First-principles data

Compound; Symmetry; Case; Theory; Remark; Result
PdCuAl2; P4/mmm; on the lattice of PdCuZn2; PBEsol; -; "density of states within about 0.2 eV of the Fermi level 0.228 states/eV per atom; mean Fermi velocity 10.86 10⁵ m/s"
MgIrGa; I4mm; +2% biaxial strain in the (001) plane, other dimensions held; PET-OMat-S (machine-learned potential); without LO-TO splitting; highest zone-center phonon 289 cm⁻¹
ordered In0.5Al0.25Ga0.25S; Cm; -; HSE06; -; calculated band gap 1.55 eV
HfW3B4; Pmm2; -; r²SCAN; -; "electron-phonon coupling constant λ 0.559; electrons' mean free path at 300 K 6.250 nm"
SrPdRhGe2; I-4m2; -; PET-OMat-S (machine-learned potential); -; bulk modulus 70 GPa
WTiSi; Pmmn; -; WC; -; density of states within about 0.2 eV of the Fermi level 0.555 states/eV per atom
ordered ScSi0.5Ge0.5; Amm2; +1.12% shear strain between [010] and [001]; PBEsol; without LO-TO splitting; highest zone-center phonon 341 cm⁻¹
Sc4SnO8; C2/m; -; MACE-MPA-0 (machine-learned potential); -; "shear modulus (Hill average) 49.17 GPa; Young's modulus (Hill average) 129.6 GPa; Poisson's ratio (Hill average) 0.318; longitudinal speed of sound in a polycrystal 6.855 km/s; transverse speed of sound in a polycrystal 3.543 km/s; elastic Debye temperature 491.0 K"
CaNiN; P4_2/mmc; -; PBEsol; -; density of states within about 0.2 eV of the Fermi level 0.447 states/eV per atom
BaIn2Ga2; I4/mmm; -; PET-OMat-S (machine-learned potential); -; bulk modulus 40 GPa
ZrN; P6_3/mmc; -; LDA; -; "density of states within about 0.2 eV of the Fermi level 0.259 states/eV per atom; mean Fermi velocity 5.070 10⁵ m/s"
LaAuGa; Imm2; -; r²SCAN-L; -; density of states within about 0.4 eV of the Fermi level 0.510 states/eV per atom